Computed values

- hafnium copper sulfide HfCu<sub>3</sub>S<sub>4</sub> in P-43m: r2SCAN (remark: doubtful: the average over energy may be far from the value at the Fermi level itself, and can even change the other way) density of states within about 0.2 eV of the Fermi level 1.012 states/eV per atom